Calculated properties

Calculations on an O atom (neighbours Ga at 1.86 Å (which has 4 O), Ga at 1.93 Å (5 O), In at 2.06 Å (5 O); 3.76 Å from the defect) at an O vacancy (charge 0; the missing O was bonded to 3 Ga; nearest metals Ga at 1.5 Å, Ga at 1.6 Å, Ga at 2.3 Å, In at 3.5 Å and Ga at 3.7 Å) in amorphous In-Ga oxide (In:Ga = 1:5) with r²SCAN (remark: such values missed their lab check; a learned potential made the glass) yield a ¹⁷O QCC (C_Q) of 5.07 MHz and an EFG tensor asymmetry of 0.18.
Calculations on the reaction MoO2(acac)2* → MoO2(CH3C(O)CC(CH3)O)(acac)* + H* on Mo(110) precovered with 3.4 C2H5 per nm² (1.75 nm² cell, acac: acetylacetonate) with harmonic transition-state theory on optB88-vdW//rev-vdW-DF2 (remark: the same calculation in rev-vdW-DF2 missed its lab check on clean surfaces' barriers; may be too fast, as any rise to the separated fragments isn't counted) yield a log10 of the forward rate coefficient in s⁻¹ at 200 °C of 6.0, a log10 of the forward rate coefficient in s⁻¹ at 300 °C of 7.3, a log10 of the forward rate coefficient in s⁻¹ at 400 °C of 8.2 and a log10 of the reactive sticking coefficient at 300 °C, neglecting site blocking by the layer of 0.0.
Calculations on substitutional Si on the Ga site paired with substitutional Ca on the Ga site (SiGa–CaGa) in GaN (charge +1, spin 1/2, about C1 symmetry, nucleus: Ga with 4 N at 1.92 to 1.96 Å, 1.96 Å from the atom with the most spin) with DD-PBE0 on HSE06 geometries (remark: the isotropic part lacks core polarization) yield a gallium-69 contact hyperfine constant of -93.9 MHz and a b(⁶⁹Ga) (axial hf term, A∥ = a + 2b) of 1.87 MHz.
With harmonic transition-state theory on RPBE//rev-vdW-DF2, we obtain for the reaction AlH(CH3)2* → AlH(CH3)* + CH3* on Al/Ir-terminated IrAl(110) precovered with 7.8 CH3 per nm² (1.02 nm² cell) (remark: the surface itself rearranges; the layer rearranges into a higher form than its reference, and a lower one may exist; the saddle has no imaginary mode on a rigid slab) a log10 of the reverse rate constant in s⁻¹ at 300 °C, per site at unit coverages of 1.5.
Calculations on the gas-phase ligand exchange MoO2(acac)2 + Al(CH3)3 → MoO2(acac)(CH3) + Al(acac)(CH3)2 (acac: acetylacetonate) with ωB97M-V//ωB97X-D3(BJ) (remark: not checked against measurements) yield a ΔH_r(T = 298 K) of -132.0 kJ/mol, a ΔG of reaction at 100 °C and 1 bar of -135.1 kJ/mol, a ΔG of reaction at 200 °C and 1 bar of -136.7 kJ/mol, a ΔG of reaction at 300 °C and 1 bar of -138.5 kJ/mol and a ΔG of reaction at 400 °C and 1 bar of -140.4 kJ/mol.
Calculations on Cl on O's site next to Li on Ga's site in β-Ga2O3 (space group C2/m) (charge 0, spin 1/2, on the Ga site with 4 O at a mean 1.84 Å and the O site with 3 Ga at a mean 1.91 Å, about C1 symmetry, nucleus: Li with 3 O at 1.78 to 1.88 Å and 1 Cl at 2.27 Å, part of the defect, 1.88 Å from the atom with the most spin) with DD-PBE0 on HSE06 geometries yield an isotropic HFCC of ⁷Li of -3.66 MHz, a lithium-7 axial hyperfine parameter (A∥ − a_iso)/2 of 3.01 MHz and a Voronoi atomic spin population ρ of -0.005 electrons.
Calculations on a single Ca atom inserted into the a-Si:H network at 10 at.% H (charge state +2, averaged over cells) with PBEsol on r2SCAN geometries (remark: not checked against measurements; a learned potential made the glass; a saddle is unconfirmed; a lower path may be missing) yield a barrier to diffuse 10 Å from its lowest-energy site of 1.88 eV.
Calculations on Li in an interstitial position paired with substitutional Zr on the Si site (Liᵢ–Zr_Si) in quartz (SiO₂) (space group P3₂21) (spin state with total moment 1 μB for defect charge 0 and 0 μB for defect charge -1) with r²SCAN yield a generalised configuration coordinate offset ΔQ between the 0 and -1 charge states of 10.52 amu^½ Å and a maximum atomic displacement between charge states 0 and -1 of 1.57 angstrom.
With r2SCAN+rVV10, we obtain for the reaction O-H* + Ta(NtBu)(NMe2)3 → O-Ta(NtBu)(NMe2)2* + HNMe2 (first ligand exchange) on hydroxylated α-Al2O3(0001), with 15.3 bridging OH per nm² (1.37 nm² cell) a ΔZPE‡ relative to the adsorbed pre-reaction complex of -0.08 eV, a ΔZPE (separated reactants → transition state) of -0.08 eV and a ΔZPE_ads (pre-reaction state) of 0.00 eV.
With r2SCAN+rVV10, we obtain for the Pt(111)/wz-Al₀.₆₇Sc₀.₃₃N(0001)/Pt(111) heterostructure under short-circuit conditions (8 cation planes thick, ordered alloy with zigzag chains of the rarer cation, fcc Pt strained to fit the film, single domain, with 1/3 O added for each outermost cation at its top interface) (remark: not checked against measurements; an interface reacted; such voltages were far off in lab checks, mostly with the wrong sign) a built-in voltage (Φ_Bn,top − Φ_Bn,bottom)/q at D = 0 of -0.72 V.
Calculations on the reaction Ru(cymene)(chd)* + O* → Ru(cymene)* + cyclo[CH(O)CH2CH2CHCHCH]* on Ru(10-11) (chd: 1,3-cyclohexadiene, cymene: p-cymene) with harmonic transition-state theory on r2SCAN+rVV10//rev-vdW-DF2 (remark: the same calculation in rev-vdW-DF2 missed its lab check on barriers; the path may rise further; a much lower path may exist; only an estimate, as no saddle converged) yield a log10 k_fwd (s⁻¹ per site, unit coverages) at 200 °C of -8.2, a log10 k_fwd (s⁻¹ per site, unit coverages) at 300 °C of -4.5, a log10 k_fwd (s⁻¹ per site, unit coverages) at 400 °C of -1.8 and a log10 of the reverse rate constant in s⁻¹ at 300 °C, per site at unit coverages of -25.0.
With r2SCAN+rVV10 on rescaled rev-vdW-DF2 geometries, we obtain for Pd in place of one Si atom 2.1 Å below the Ru/Si-terminated CsCl-type RuSi(110) surface (remark: the same calculation in rev-vdW-DF2 missed its lab check on pure metals) a formation energy of substitutional Pd on the Si site (referenced to the elemental solids) of 2.38 eV and an energy of the impurity at this site relative to the same kind of site 4.2 Å deep (negative means more stable here) of -0.11 eV.